Simulation summary

At the ωB97M(2) with measured sublimation enthalpies level, the reaction Ir(CH2CHCH2)(CO)3(g) + HCHO(g) → Ir(s) + CH2CCH2(g) + 4 CO(g) + 3/2 H2(g) (remark: the same calculation in ωB97M-V missed its lab check) shows a ΔH(298 K) of reaction of 3.22 eV. According to CCSD(T) with measured sublimation enthalpies, the reaction 2 AlH3(N(CH3)3)(g) + 2 WOCl4(g) → W(s) + WO2Cl2(g) + 2 AlCl3(g) + 2 N(CH3)3(g) + 3 H2(g) has a ΔH(298 K) of reaction of -5.31 eV.